Calculated properties

Formula & System & Functional & Remark & Result \\
\hline
non-crystalline InGaZnO₄ formed by cooling at 3 kelvin per picosecond & O atom (neighbours Ga at 1.77 Å (which has 3 O), Zn at 1.96 Å (4 O), In at 2.19 Å (5 O); 3.48 Å from the defect) at an O vacancy (charge +2; the missing O was bonded to 1 Ga and 2 Zn; nearest metals Zn at 2.2 Å, Ga at 2.7 Å, Zn at 2.8 Å, Zn at 3.0 Å and Ga at 3.5 Å) & r2SCAN meta-GGA & such values missed their lab check; a learned potential made the glass; includes a lasting rearrangement of the glass & quadrupole coupling C_Q of ¹⁷O -4.27 MHz; field-gradient asymmetry η 0.46 \\
Si(CH₃)(OH)₂-NHSiH₃ + 2 HF reaction (aqueous, Si-N cleavage, SiCN cluster model) & 3 further explicit waters, etchant at 1 mol/L, its parts already together, associative path & ωB97M-V/SMD//B3LYP-D4 & this method missed its lab check; ωB97M-V's Si-N barriers are far below those from measured etch rates & gas-phase electronic part of the Gibbs energy barrier at 25 °C -11.5 kJ/mol; continuum solvation part of the Gibbs energy barrier at 25 °C -17.0 kJ/mol; zero-point part of the Gibbs energy barrier at 25 °C 12.1 kJ/mol; thermal enthalpy part of the Gibbs energy barrier at 25 °C -0.2 kJ/mol; entropic (-TΔS) part of the Gibbs energy barrier at 25 °C 55.4 kJ/mol \\